Computed values

InGaZnO4 in the amorphous phase, In atom (with a share of the trapped electrons; neighbours O at 2.06, 2.20 and 2.25 Å; nearest metal Zn at 2.48 Å; 4.01 Å from the defect) at interstitial H (charge -1; as a hydroxyl; nearest metals Zn at 2.2 Å, Zn at 2.4 Å, In at 2.8 Å, Ga at 2.9 Å and Zn at 3.1 Å)
functional: r²SCAN
remark: not checked against measurements; a learned potential made the glass; metals trap two of the electrons, and in HSE06 such forms are almost never as stable as charge +1; includes a lasting rearrangement of the glass; without the cell's charged background, about 0.2 eV higher per unit of positive charge; with the core hole its sign may differ
initial-state In 1s binding-energy shift (relative to its element's mean in the defect-free film): -0.07 eV
initial-state In 1s binding-energy shift (relative to the same atom without the defect): 0.26 eV

amorphous mixed oxide of indium, gallium and zinc in the atomic proportions 5:1:3, In atom (bonded to 6 O; to 5 O without the defect; 3.87 Å from the defect) at an O vacancy (charge 0; the missing O was bonded to 1 Ga and 2 Zn; nearest metals Ga at 1.6 Å, Zn at 1.7 Å, Zn at 1.8 Å, In at 3.0 Å and Ga at 3.4 Å)
functional: r²SCAN
remark: not checked against measurements; a learned potential made the glass; with the core hole its sign may differ
initial-state In 1s binding-energy shift (relative to its element's mean in the defect-free film): -0.37 eV
initial-state In 1s binding-energy shift (relative to the same atom without the defect): 0.00 eV

amorphous mixed oxide of indium, gallium and zinc in the atomic proportions 10:1:1, In atom (bonded to 5 O; 3.61 Å from the defect) at an O vacancy holding one H (charge +1; as H on metal; the missing O was bonded to 2 In, 1 Ga and 1 Zn; nearest metals In at 2.1 Å, Zn at 2.2 Å, In at 2.2 Å, Ga at 2.4 Å and In at 3.6 Å)
functional: r²SCAN
remark: not checked against measurements; a learned potential made the glass; without the cell's charged background, about 0.2 eV higher per unit of positive charge; with the core hole its sign may differ
initial-state In 1s binding-energy shift (relative to its element's mean in the defect-free film): -0.02 eV
initial-state In 1s binding-energy shift (relative to the same atom without the defect): 0.02 eV

In-Zn-O in the amorphous phase (In:Zn at. ratio 2:1), In atom (bonded to 6 O; to 5 O without the defect; 3.71 Å from the defect) at an O vacancy (charge 0; the missing O was bonded to 3 In; nearest metals In at 1.7 Å, In at 1.8 Å, In at 2.8 Å, In at 3.3 Å and In at 3.7 Å)
functional: r²SCAN
remark: not checked against measurements; a learned potential made the glass; with the core hole its sign may differ
initial-state In 1s binding-energy shift (relative to its element's mean in the defect-free film): -0.03 eV
initial-state In 1s binding-energy shift (relative to the same atom without the defect): -0.24 eV

amorphous mixed oxide of indium, gallium and zinc in the atomic proportions 5:1:6, In atom (with a share of the trapped electrons; neighbours O at 2.07, 2.13, 2.18 and 2.28 Å; nearest metal Ga at 2.70 Å; 1.83 Å from the defect) at an O vacancy (charge 0; the missing O was bonded to 2 In, 1 Ga and 1 Zn; nearest metals Ga at 1.6 Å, In at 1.8 Å, Zn at 2.3 Å, In at 2.7 Å and In at 3.5 Å)
functional: r²SCAN
remark: not checked against measurements; a learned potential made the glass; with the core hole its sign may differ
initial-state In 1s binding-energy shift (relative to its element's mean in the defect-free film): 0.10 eV
initial-state In 1s binding-energy shift (relative to the same atom without the defect): -0.03 eV

In-Zn-O in the amorphous phase (In:Zn at. ratio 5:1), In atom (neighbours O at 2.07, 2.10, 2.11, 2.23 and 2.36 Å; nearest metal In at 3.10 Å; 1.95 Å from the defect) at an O vacancy (charge +2; the missing O was bonded to 2 In and 1 Zn; nearest metals In at 1.9 Å, Zn at 2.0 Å, In at 2.2 Å, In at 3.0 Å and In at 3.2 Å)
functional: r²SCAN
remark: not checked against measurements; a learned potential made the glass; the structure isn't a minimum in HSE06; without the cell's charged background, about 0.2 eV higher per unit of positive charge; with the core hole its sign may differ
initial-state In 1s binding-energy shift (relative to its element's mean in the defect-free film): 0.32 eV
initial-state In 1s binding-energy shift (relative to the same atom without the defect): 0.55 eV

In-Ga-O in the amorphous phase (In:Ga at. ratio 2:1), In atom (bonded to 6 O; 2.64 Å from the defect) at interstitial H (charge -1; as a hydroxyl; nearest metals Ga at 2.4 Å, In at 2.5 Å, Ga at 2.6 Å, In at 2.6 Å and In at 2.7 Å)
functional: r²SCAN
remark: not checked against measurements; a learned potential made the glass; metals trap two of the electrons, and in HSE06 such forms are almost never as stable as charge +1; without the cell's charged background, about 0.2 eV higher per unit of positive charge; with the core hole its sign may differ
initial-state In 1s binding-energy shift (relative to its element's mean in the defect-free film): 0.41 eV
initial-state In 1s binding-energy shift (relative to the same atom without the defect): 0.03 eV

amorphous mixed oxide of indium, gallium and zinc in the atomic proportions 4:2:3, In atom (bonded to 5 O; to 6 O without the defect; 2.40 Å from the defect) at an O vacancy (charge 0; the missing O was bonded to 2 In and 2 Ga; nearest metals Ga at 1.5 Å, Ga at 1.9 Å, In at 2.4 Å, In at 2.5 Å and Zn at 3.5 Å)
functional: r²SCAN
remark: not checked against measurements; a learned potential made the glass; it may ionize in a larger cell; with the core hole its sign may differ
initial-state In 1s binding-energy shift (relative to its element's mean in the defect-free film): -0.06 eV
initial-state In 1s binding-energy shift (relative to the same atom without the defect): 0.09 eV

In-Zn-O in the amorphous phase (In:Zn at. ratio 1:3), In atom (with a share of the trapped electrons; neighbours O at 2.11, 2.24, 2.26 and 2.44 Å; nearest metal Zn at 2.74 Å; 1.89 Å from the defect) at an O vacancy (charge 0; the missing O was bonded to 1 In and 3 Zn; nearest metals Zn at 1.7 Å, In at 1.9 Å, Zn at 2.1 Å, Zn at 2.4 Å and Zn at 3.2 Å)
functional: r²SCAN
remark: not checked against measurements; a learned potential made the glass; it may ionize in a larger cell; with the core hole its sign may differ
initial-state In 1s binding-energy shift (relative to its element's mean in the defect-free film): 0.30 eV
initial-state In 1s binding-energy shift (relative to the same atom without the defect): 0.07 eV

amorphous mixed oxide of indium, gallium and zinc in the atomic proportions 3:1:2, In atom (bonded to 5 O; 3.03 Å from the defect) at an O vacancy holding two H (charge +2; as one H on metal and a hydroxyl; the missing O was bonded to 1 In, 1 Ga and 2 Zn; nearest metals Zn at 1.7 Å, Ga at 2.0 Å, Zn at 2.1 Å, In at 3.0 Å and Ga at 3.4 Å)
functional: r²SCAN
remark: not checked against measurements; a learned potential made the glass; includes a lasting rearrangement of the glass; without the cell's charged background, about 0.2 eV higher per unit of positive charge; with the core hole its sign may differ
initial-state In 1s binding-energy shift (relative to its element's mean in the defect-free film): 0.25 eV
initial-state In 1s binding-energy shift (relative to the same atom without the defect): -0.53 eV

amorphous mixed oxide of indium, gallium and zinc in the atomic proportions 2:1:1, In atom (bonded to 6 O; 3.49 Å from the defect) at interstitial H (charge +1; as a hydroxyl; nearest metals Zn at 2.4 Å, Ga at 2.5 Å, In at 2.7 Å, Zn at 2.8 Å and Ga at 3.1 Å)
functional: r²SCAN
remark: not checked against measurements; a learned potential made the glass; without the cell's charged background, about 0.2 eV higher per unit of positive charge; with the core hole its sign may differ
initial-state In 1s binding-energy shift (relative to its element's mean in the defect-free film): -0.17 eV
initial-state In 1s binding-energy shift (relative to the same atom without the defect): 0.05 eV

In-Zn-O in the amorphous phase (In:Zn at. ratio 1:1), In atom (bonded to 6 O; 3.38 Å from the defect) at an O vacancy (charge +2; the missing O was bonded to 4 In; nearest metals In at 2.1 Å, In at 2.3 Å, In at 2.3 Å, In at 2.6 Å and Zn at 3.0 Å)
functional: r²SCAN
remark: not checked against measurements; a learned potential made the glass; without the cell's charged background, about 0.2 eV higher per unit of positive charge; with the core hole its sign may differ
initial-state In 1s binding-energy shift (relative to its element's mean in the defect-free film): -0.10 eV
initial-state In 1s binding-energy shift (relative to the same atom without the defect): -0.16 eV

amorphous mixed oxide of indium, gallium and zinc in the atomic proportions 1:3:6, In atom (bonded to 5 O; to 6 O without the defect; 2.02 Å from the defect) at an O vacancy (charge +2; the missing O was bonded to 2 In, 1 Ga and 1 Zn; nearest metals In at 2.0 Å, Zn at 2.2 Å, Ga at 2.3 Å, In at 2.7 Å and Zn at 3.3 Å)
functional: r²SCAN
remark: not checked against measurements; a learned potential made the glass; includes a lasting rearrangement of the glass; without the cell's charged background, about 0.2 eV higher per unit of positive charge; with the core hole its sign may differ
initial-state In 1s binding-energy shift (relative to its element's mean in the defect-free film): 0.44 eV
initial-state In 1s binding-energy shift (relative to the same atom without the defect): 0.00 eV

In2O3 in the amorphous phase, In atom (bonded to 6 O; 3.94 Å from the defect) at an O vacancy (charge 0; the missing O was bonded to 4 In; nearest metals In at 1.8 Å, In at 2.0 Å, In at 2.6 Å, In at 3.0 Å and In at 3.7 Å)
functional: r²SCAN
remark: not checked against measurements; a learned potential made the glass; it may ionize in a larger cell; with the core hole its sign may differ
initial-state In 1s binding-energy shift (relative to its element's mean in the defect-free film): 0.13 eV
initial-state In 1s binding-energy shift (relative to the same atom without the defect): 0.11 eV

amorphous mixed oxide of indium, gallium and zinc in the atomic proportions 4:1:1, In atom (with a share of the trapped electrons; neighbours O at 2.13, 2.14, 2.18 and 2.49 Å; nearest metal In at 2.82 Å; 5.17 Å from the defect) at interstitial H (charge -1; as a hydroxyl; nearest metals In at 2.4 Å, Zn at 2.5 Å, In at 2.5 Å, In at 2.8 Å and In at 2.9 Å)
functional: r²SCAN
remark: not checked against measurements; a learned potential made the glass; metals trap two of the electrons, and in HSE06 such forms are almost never as stable as charge +1; includes a lasting rearrangement of the glass; without the cell's charged background, about 0.2 eV higher per unit of positive charge; with the core hole its sign may differ
initial-state In 1s binding-energy shift (relative to its element's mean in the defect-free film): 0.29 eV
initial-state In 1s binding-energy shift (relative to the same atom without the defect): 0.02 eV

amorphous In-Ga oxide (In:Ga = 3:1), In atom (bonded to 5 O; 3.61 Å from the defect) at interstitial H (charge -1; as a hydroxyl; nearest metals In at 2.6 Å, In at 2.7 Å, In at 2.8 Å, In at 2.9 Å and In at 3.1 Å)
functional: r²SCAN
remark: not checked against measurements; a learned potential made the glass; it may ionize in a larger cell; metals trap two of the electrons, and in HSE06 such forms are almost never as stable as charge +1; without the cell's charged background, about 0.2 eV higher per unit of positive charge; with the core hole its sign may differ
initial-state In 1s binding-energy shift (relative to its element's mean in the defect-free film): 0.18 eV
initial-state In 1s binding-energy shift (relative to the same atom without the defect): 0.20 eV